Within B3LYP-D4/C-PCM, the second transition state in the aqueous cleavage of the Si-O bond of Si-OH at a corner of the cage Si4O6, whose other corners bear H (a cluster model of SiO2) by F⁻ (3 further explicit waters, etchant at 1 mol/L, associative path; at this point: Si-O forms) is found to have a Si–O distance to the leaving group of 1.708 Å, an abs(ν$_{imag}$) of 111 cm^-1, an interatomic distance r(Si-O) for the developing bond of 2.653 Å and a ∠(forming bond, bond to LG) of 82 degrees. Within B3LYP-D4/C-PCM, aqueous Si(OSi(OH)3)2F-OSi(OH)3 (before any attack on the bond shown by the dash) is found to have a Si–O distance to the leaving group of 1.612 Å.